DFT results

the gas-phase ion-pair formation e⁻ + EtCHO → CH2CHO⁻ + CH3⁺ + e⁻ (parent molecule: propanal) was studied in B2GP-PLYP-D3(BJ)//ωB97X-D3(BJ) (remark: not checked against measurements), where its thermodynamic energy threshold E$_{thr}$ at 0 K equals 11.45 eV.